DFT results

[B2GP-PLYP-D3(BJ)//ωB97X-D3(BJ)] the gas-phase dissociative ionization e⁻ + Hf(NH2)2(NMe2) → Hf(NH2)2⁺ + NMe2 + 2 e⁻ (remark: not checked against measurements): thermochemical reaction threshold ΔE(0 K) = 10.12 eV
[PBE0-D3(BJ)//ωB97X-D3(BJ)] gas-phase dissociative electron attachment e⁻ + In(C5Me5)Me2 → InMe2⁻ + C5Me5 (remark: not checked against measurements): thermochemical reaction threshold ΔE(0 K) = 1.03 eV
[PBE0-D3(BJ)//ωB97X-D3(BJ)] gas-phase dissociative ionization e⁻ + Mo(NtBu)F2 → Mo(NtBu)F + F⁺ + 2 e⁻ (remark: not checked against measurements): thermochemical reaction threshold ΔE(0 K) = 22.64 eV
[PBE0-D3(BJ)//ωB97X-D3(BJ)] SeO2⁺ + F + 2e⁻ channel in electron ionization of gaseous SeO2F (remark: not checked against measurements): thermochemical reaction threshold ΔE(0 K) = 13.44 eV